First-principles data

When Mg$_7$Hg$_8$RhO$_{16}$ [C2/m, No. 12] is calculated with r2SCANh, the mass per unit volume is 8.43 g/cm^3 and the signed distance to the hull of all other phases (positive above) is 43 meV atom⁻¹.
We ran r2SCAN+rVV10 on ordered In$_{0.75}$Al$_{0.25}$P [P$\bar{4}$3m, No. 215] and found that its mass per unit volume is 4.27 g/cm^3, its signed distance to the hull of all other phases (positive above) is 9 meV atom⁻¹ and its crystal binding energy relative to isolated atoms is 3.68 eV per atom.